Computed values

monoclinic U$_2$Cr$_2$C$_3$ (uranium chromium carbide) (space group C2/m, No. 12), (31$\bar{1}$)-oriented surface, nonmagnetic calculation | DFT (PBEsol) | surface energy σ 2.15 J m-2
trigonal indium(I) sulfide (In$_2$S) (space group P$\bar{3}$m1, No. 164), (02$\bar{2}$1)-oriented surface | DFT (r2SCAN) | surface energy σ 0.19 J m-2
cubic intermetallic TaMoRe$_2$(221) surface (space group Fm$\bar{3}$m, No. 225) | DFT (r2SCAN) | surface energy σ 3.34 J m-2
orthorhombic K$_3$SrO (potassium strontium oxide) (space group Cmcm, No. 63), (010)-oriented surface, another termination | DFT (r2SCAN) | surface energy σ 0.13 J m-2
monoclinic BiInS$_2$ (bismuth indium sulfide) (space group P2$_1$/m, No. 11), (11$\bar{1}$)-oriented surface | r2SCAN+rVV10 | surface energy σ 0.35 J m-2
cubic AsPSrTh(100) surface (space group F$\bar{4}$3m, No. 216) | r2SCAN+rVV10 | surface energy σ 0.78 J m-2
orthorhombic Ba$_3$TiO$_5$ (barium titanium oxide) (space group Amm2, No. 38), (120)-oriented surface | DFT (r2SCAN) | surface energy σ 0.83 J m-2
tetragonal Be$_2$GeN$_4$Zr(111) surface (space group I$\bar{4}$2m, No. 121) | DFT (r2SCAN) | surface energy σ 1.93 J m-2